{"formula": "cobalt nickel copper silicide (CoNi₂CuSi₄)", "sg": "No. 166", "xc": "DFT (PBEsol)", "mass density [g cm⁻³]": 5.99, "decomposition energy (negative if stable) [meV per atom]": 53, "D(EF) [per eV per atom]": 0.30}
{"formula": "Sc-Pt-Zn compound ScPtZn", "sg": "No. 63", "xc": "phonons alone in PBEsol, at 300 K", "electron mean free path λ (300 K) [nm]": 9.8}